DFT results

r²SCAN+U run on Na3VF6 in P21/c finished: slope of Eg versus pressure = -5.0 meV/GPa, calculated bandgap volume deformation potential αV = 0.26 eV, calculated change in the smallest direct energy gap per unit volumetric strain = 0.26 eV, log-log slope of magnetic moment versus volume = 0.01, B = 52.4 GPa
DFT-r2SCAN run on CsPrMo2O8 in Pccm (remark: 4f levels left out) finished: formation energy relative to the convex hull = 0.0 meV/atom, density = 4.77 g/cm³
DFT-r2SCAN run on Hf3Ni2IrGa3 in P-62m finished: small-sphere absorption in water over the 400–700 nm range = 10 μm²/μm³, small-sphere absorption in water over the 700–1350 nm range = 4.7 μm²/μm³
DFT-r2SCAN run on Pd4Cu2Au3 in C2/m finished: volume = 15 A^3/atom